Simulation summary

Q: What does r2SCAN give for Mg8AuAl2 (Immm)?
A: The interband part of Im ε(ω) at a photon energy of 0.5 eV is 80, the interband part of Im ε(ω) at a photon energy of 0.75 eV is 40, the interband part of Im ε(ω) at a photon energy of 1 eV is 33, the interband part of Im ε(ω) at a photon energy of 1.25 eV is 52, the interband part of Im ε(ω) at a photon energy of 1.5 eV is 55 and the interband part of Im ε(ω) at a photon energy of 2 eV is 30.

Q: What does r2SCAN+rVV10 shifted to the HSE06 gap give for C10H24Cl2GeP2 (C2/c)?
A: The direct absorption onset at α = 1 μm⁻¹ is 4.90 eV, the calculated absorption onset relative to the band gap is 0.06 eV, the direct absorption onset at α = 10 μm⁻¹ is 4.98 eV, the α_direct at λ = 589 nm is 0.00 per μm and the ideal solar cell efficiency for a 0.5 μm thick absorber with direct absorption only is 0.0 %.